Crystal; Symmetry; System; Method; Remark; Result
Mo3Si; Pm-3n; free-standing 1.12 nm thick (110) film, 13 atomic layers, both faces Si-terminated; PBEsol on rescaled r2SCAN geometries; not checked against measurements; "excess energy over the bulk crystal (0 K, surplus atoms referred to diamond Si) 0.292 eV/atom; excess energy per nominal surface area (0 K, surplus atoms referred to diamond Si) 1.82 J/m²"
titanium trialuminide; I4/mmm, #139; suspended (101)-oriented film, 1.83 nm in thickness,, D0₂₂ structure, 21 atomic layers, Al-terminated on both faces with the cut 0.87 Å above the next Al layer; DFT (r2SCAN); not checked against measurements; "excess energy over the bulk crystal (0 K, surplus atoms referred to Al metal) 0.175 eV/atom; excess energy per nominal surface area (0 K, surplus atoms referred to Al metal) 1.65 J/m²"
ditantalum silicide; I4/mcm, #140; suspended (110)-oriented film, 0.73 nm in thickness,, 7 atomic planes, both surfaces ending in Ta 0.75 Å above the adjacent Si plane as cut; PBEsol on rescaled r2SCAN geometries; not checked against measurements; "excess energy over the bulk crystal (0 K, surplus atoms referred to diamond Si) 0.606 eV/atom; excess energy per nominal surface area (0 K, surplus atoms referred to diamond Si) 2.22 J/m²"
tantalum disilicide; P6_222, #180; suspended (10-10)-oriented film, 0.37 nm in thickness,, 5 atomic layers, symmetric Si termination, as-cut d_12 = 0.66 Å to the subsurface Si layer; DFT (r2SCAN); not checked against measurements; "excess energy over the bulk crystal (0 K, surplus atoms referred to diamond Si) 0.849 eV/atom; excess energy per nominal surface area (0 K, surplus atoms referred to diamond Si) 1.73 J/m²"